According to DFT-r2SCAN, InAlP₂:Sn (P-4m2, 12.5% of Al sites, [Sn] = 1.4×10²¹ cm⁻³) (ordered alloy, neutral dopants in a periodic supercell, undoped r2SCAN lattice parameters, without SOC) (remark: not checked against measurements; its carriers are neither clearly free nor bound) has a ΔEV on doping (host-core aligned) of -0.048 eV, a VBM spectral weight of 97 %, a Sn character of the VBM of 1.1 %, a VBM exchange splitting ΔEex (minority − majority) of 0.027 eV, an EC(doped) − EC(undoped) with the host cores aligned of -0.066 eV and a remaining spectral weight at the bottom of the conduction band of 98 %.